First-principles data

crystal; space group; system; method; calculated Eg [eV]
Sc2Zn4AlGa3; No. 21; lattice fixed to that of Y2Zn4AlGa3; HSE; 0.0